First-principles data

Formula  Symmetry  Case  measured  Functional  Result
bismuth selenide  Fddd  -  Bi2Se3 (R-3m): cohesive energy = 2.62 eV per atom (heats of formation); Bi2Se3 (rhombohedral, R-3m): density = 7.66 g/cm³ (293 K)  r²SCAN+rVV10  density 7.08 g cm⁻³; cohesive energy (E_coh) 3.05 eV atom⁻¹
Ag2PtRh6Ir3Sb9Te15  P3  -  -  r²SCAN+rVV10  density 9.22 g cm⁻³; cohesive energy (E_coh) 4.12 eV atom⁻¹; density of states at the Fermi energy 0.158 per eV per atom
Nd2SnS4  I-42d  -  -  DFT-r2SCAN  density 5.50 g cm⁻³; energy relative to the most stable decomposition products 67 meV/atom
I5 Sb1 Sc4  C2/m  -  -  DFT-PBEsol  density 5.24 g cm⁻³; energy relative to the most stable decomposition products 69 meV/atom; density of states at the Fermi energy 0.49 per eV per atom
O6 Sn1 Sr1 Ti2  I4mm  -  -  DFT-r2SCAN  density 5.18 g cm⁻³; energy relative to the most stable decomposition products 57 meV/atom; cohesive energy (E_coh) 6.09 eV atom⁻¹
Ru2 Si1 Zr1  Fm-3m  -  -  DFT-r2SCAN  density 9.06 g cm⁻³; energy relative to the most stable decomposition products -1 meV/atom; cohesive energy (E_coh) 6.53 eV atom⁻¹
VTcS4  Pbcm  -  -  r²SCAN+rVV10  density 4.44 g cm⁻³; cohesive energy (E_coh) 4.94 eV atom⁻¹
Cd1 O3 V1  Cmcm  -  -  r²SCAN+U  density 4.34 g cm⁻³; energy relative to the most stable decomposition products 24 meV/atom
ordered Hf0.5Zr0.5N  R-3m  -  -  DFT-r2SCAN  density 10.44 g cm⁻³; cohesive energy (E_coh) 7.33 eV atom⁻¹; density of states at the Fermi energy 0.31 per eV per atom
Pd3As2Se4  C2/c  -  -  r²SCAN+rVV10  density 6.76 g cm⁻³; energy relative to the most stable decomposition products 43 meV/atom; cohesive energy (E_coh) 3.69 eV atom⁻¹
Gd1 Lu1 O4  Cm  -  -  DFT-r2SCAN  density 8.56 g cm⁻³; energy relative to the most stable decomposition products 26 meV/atom; cohesive energy (E_coh) 6.43 eV atom⁻¹
K2HfSi3O9·H2O  P212121  -  -  DFT-r2SCAN  density 3.42 g cm⁻³; energy relative to the most stable decomposition products -3 meV/atom; cohesive energy (E_coh) 5.81 eV atom⁻¹
Ra1 Sn1  Cmcm  -  -  DFT-r2SCAN  density 6.65 g cm⁻³; energy relative to the most stable decomposition products -54 meV/atom; cohesive energy (E_coh) 3.07 eV atom⁻¹; density of states at the Fermi energy 0.24 per eV per atom
Y2Ir3Ge5  P4/mnc  -  -  DFT-r2SCAN  density 10.59 g cm⁻³; energy relative to the most stable decomposition products 133 meV/atom; cohesive energy (E_coh) 5.55 eV atom⁻¹; density of states at the Fermi energy 0.40 per eV per atom
Al1 Ir1 Sr2  R3m  -  -  r²SCAN+rVV10  density 5.02 g cm⁻³; energy relative to the most stable decomposition products 58 meV/atom; cohesive energy (E_coh) 4.26 eV atom⁻¹; density of states at the Fermi energy 0.62 per eV per atom
Ga2 Mg6 N1  P4/mbm  no spin  -  DFT-r2SCAN  density 3.18 g cm⁻³; cohesive energy (E_coh) 2.62 eV atom⁻¹; density of states at the Fermi energy 0.277 per eV per atom
MnGa2O4  Fd-3m  -  -  r²SCAN+U  density 5.68 g cm⁻³; energy relative to the most stable decomposition products -48 meV/atom
H6 Ir1 Na1 Sc1  F-43m  -  -  DFT-r2SCAN  density 5.53 g cm⁻³; energy relative to the most stable decomposition products 44 meV/atom; cohesive energy (E_coh) 3.39 eV atom⁻¹; density of states at the Fermi energy 0.21 per eV per atom
As3 Cu2 K3 Si1  P-62m  -  -  r²SCAN+rVV10  density 3.77 g cm⁻³; cohesive energy (E_coh) 3.21 eV atom⁻¹; density of states at the Fermi energy 0.105 per eV per atom
MgBi2  Cmcm  -  -  r²SCAN+rVV10  density 8.47 g cm⁻³; energy relative to the most stable decomposition products 132 meV/atom; cohesive energy (E_coh) 2.33 eV atom⁻¹; density of states at the Fermi energy 0.33 per eV per atom
ordered Na0.5Li0.5C6  Pmmm  -  -  DFT-r2SCAN  density 2.15 g cm⁻³; energy relative to the most stable decomposition products 29 meV/atom; cohesive energy (E_coh) 6.70 eV atom⁻¹; density of states at the Fermi energy 0.19 per eV per atom
Pd2Cu2H3  Cmmm  -  -  DFT-PBEsol  density 9.50 g cm⁻³; energy relative to the most stable decomposition products 22 meV/atom; density of states at the Fermi energy 0.21 per eV per atom
strontium hexaaluminate  P63mc  -  -  DFT-r2SCAN  density 4.02 g cm⁻³; energy relative to the most stable decomposition products -5 meV/atom; cohesive energy (E_coh) 6.41 eV atom⁻¹
ZnTiO3  R-3c  -  ZnTiO3 (R-3): density = 5.16 g/cm³  r²SCAN+rVV10  density 5.27 g cm⁻³; energy relative to the most stable decomposition products 56 meV/atom; cohesive energy (E_coh) 5.68 eV atom⁻¹